Calculated properties

## CO2* → CO* + O* on Ir(211) precovered with 9.1 O/nm², A = 1.09 nm²
RPBE//rev-vdW-DF2 results
remark: the layer rearranges into a higher form than its reference, and a lower one may exist; the layer has a lower arrangement that the search missed; the search may have missed a lower arrangement of the layer
Ea,rev (from separately adsorbed products): 1.12 eV

## reaction Ru(dmbd)* → Ru(CH3C(CH)C(CH2)CH3)* + H* on Ru/Si-terminated CsCl-type RuSi(110) precovered with 14.4 Si per nm², 0.97 nm² cell, dmbd: 2,3-dimethylbutadiene
optB88-vdW//rev-vdW-DF2 results
remark: the same calculation in rev-vdW-DF2 missed its lab check on clean surfaces' barriers; the surface itself rearranges; an adsorbed state may be short-lived; the barrier may be too high, as the path starts above the reactants' lowest state; the layer rearranges into a higher form than its reference, and a lower one may exist; the barrier may be too low, as DFT didn't follow the whole path
Ea,rev (from separately adsorbed products): 1.59 eV

## surface reaction HCOOH_ads → COOH_ads + H_ads on Rh(211) with 5.6 × 10¹⁴ cm⁻² of preadsorbed Cl, A = 1.07 nm²
rev-vdW-DF2 results
remark: this method missed its lab check on clean surfaces' barriers; the layer rearranges into a higher form than its reference, and a lower one may exist; the barrier may be too high, as the path starts above the reactants' lowest state
Ea,rev (from separately adsorbed products): 0.69 eV

## the reaction SiH2I2* → SiHI2* + H* on Si-terminated MnP-type RhSi(011) (axes b < a < c) precovered with 4.4 CH2CHCH2 per nm², 1.58 nm² cell
rev-vdW-DF2 results
remark: this method missed its lab check on clean surfaces' barriers; the layer rearranges into a higher form than its reference, and a lower one may exist; the barrier may be too low, as DFT didn't follow the whole path
Ea,rev (from separately adsorbed products): 1.89 eV